First-principles data

Within PBE, SiO2 (silica) in I41/amd (external pressure of 1.5 GPa) (remark: doubtful) is found to have an enthalpy relative to the Fd-3m phase of 151.8 meV/atom.